Computed values

We ran ωB97M-V/SMD//B3LYP-D4 with no outer waters on the aqueous species Zr(C₆H₅O)(OH)(H₂O)₆²⁺ (dodecahedral, singlet, ligand bound by 1 phenolic O; ligand, in any protonation state: phenolate) and found that its WBI(Zr–O), ligand phenolic group is 0.80, its Zr–OH Wiberg bond index is 0.88, its lowest Zr–O(H2O) WBI is 0.28 and its highest WBI among the Zr–H2O bonds is 0.34. When F on O's site next to Nb on Zr's site in monoclinic ZrO2 (P21/c) (charge +1, spin 1/2, on the O site with 3 Zr at a mean 2.09 Å, about C1 symmetry, nucleus: Zr with 7 O at 2.05 to 2.31 Å, 3.5 Å from the atom with the most spin) is calculated with r2SCAN on HSE06 geometries (remark: not checked against measurements), the CQ(⁹¹Zr) is -27.4 MHz. When the reaction TiCpCl3* + H* → TiCpCl2* + HCl* on Si/Ti-terminated Ti5Si3(0001) is calculated with r2SCAN+rVV10//rev-vdW-DF2 (remark: this method puts whole depositions too far uphill; run without spin, with rev-vdW-DF2's change with spin added; the program warned about an electronic state; an adsorbate's ring lies on the surface, and has nearly left its metal), the energy of reaction with all species adsorbed separately is 1.28 eV. We ran r2SCAN+rVV10 on antipolar orthorhombic (Pbca) HfO2 with S on 3.12% of the anion sites (relaxed lattice, Hf₃₂O₆₂S₂ simulation cell) and found that its mean Hf charge state from Bader partitioning, positive for electron loss is 2.71 e, its mean O charge state from Bader partitioning, positive for electron loss is -1.36 e and its mean S charge state from Bader partitioning, positive for electron loss is -1.16 e.